Computed values

compound; symmetry; method; ΔHf [eV per atom]
orthorhombic LaInO3; Pnma; HSEsol; -2.68